Computed values

* Hf5N5O2 (space group C2/m): PET-OMat-S (machine-learned potential) V/N 11.7 Å^3/atom
* rock-salt AlAs (space group Fm3̄m): PET-OMAD-S (machine-learned potential) formation energy from the elements -0.23 eV per atom [experiment: AlAs (F-43m): formation enthalpy = -27.8 kcal/mol (298 K)]
* Fe13Mn3 (space group P4/mmm), -0.75% biaxial strain in the (001) plane: DFT (PBEsol) density of states within about 0.4 eV of the Fermi energy 1.128 states/eV per atom, spin polarization near the Fermi level 42.19 %, maximum local spin moment 2.227 μB, E_strained − E_unstrained 1.255 meV/atom, ⟨σ∥⟩ (tension positive) -2.238 GPa
* corundum O₃V₂ (space group R3̄c): DFT (PBE) total magnetic moment per atom 0.44 μB/atom
* Se₂Ti, atomically thin sheet, with the lattice vectors of GeSe₂: r²SCAN+rVV10 WF 5.43 eV
* W4S3Se3Te2 (space group P3m1): DFT-LDA (remark: doubtful: it includes the strain energy of another functional's geometry) formation energy from the elements -0.59 eV per atom
* rutile SnO2 (space group P42/mnm), +1.5% biaxial strain in the (001) plane: GW (G0W0@PBE) theoretical energy band gap 1.81 eV [experiment: unstrained SnO2 (rutile, P42/mnm): band gap = 3.7 eV]
* Ag2ZnSnS4 (space group I-42m), -1.5% biaxial strain in the (110) plane: DFT (PBE) theoretical energy band gap 0.20 eV
* InScN2 (space group R3m): DFT (PBEsol) B0 142 GPa
* AlGa₂InSb₄ (space group Cm): DFT (PBE) (remark: doubtful) Debye temperature (elastic) 233.0 K
* Ni2InAl (space group P4/mmm): r2SCAN meta-GGA density of states within about 0.2 eV of the Fermi energy 0.429 states/eV per atom, average Fermi velocity 7.187 10⁵ m/s
* L12 Ir₃Zr (space group Pm3̄m), (001)-plane biaxial strain: +0.5%: MACE-MPA-0 (machine-learned potential) (remark: without LO-TO splitting) maximum zone-center phonon frequency (no LO-TO splitting) 189 cm-1
* MgO₁₀Si₄Zn (space group Amm2): DFT (PBE) crystallographic density Dx 3.820 g cm⁻³, average nearest-neighbor distance ⟨dNN⟩ 1.747 Å, a 9.791 Å, b lattice parameter 3.194 Å, c-axis lattice parameter 10.07 Å, average distance from the Si site to its 6 nearest neighbors 1.899 Å
* CoO₉Se₃Sr₂ (space group P1̄): r2SCAN meta-GGA maximum local spin moment 2.690 μB
* AlAsIn₃P₃ (space group Aem2), uniaxial strain ε = -0.5% along [010]: DFT (PBEsol) harmonic mean of the directional hole effective masses 0.163 m_0, E_strained − E_unstrained 0.221 meV/atom, applied uniaxial stress (σ > 0 for tension) -0.465 GPa
* ordered TiSi₀.₅Ge₀.₅ (space group C2/m), (001)-plane biaxial strain: -1.2%: DFT (PBE) a 4.385 Å, b lattice parameter 3.634 Å, c-axis lattice parameter 7.673 Å, crystallographic density Dx 5.354 g cm⁻³, average nearest-neighbor distance ⟨dNN⟩ 2.616 Å, d_min(Ti–first shell) 2.589 Å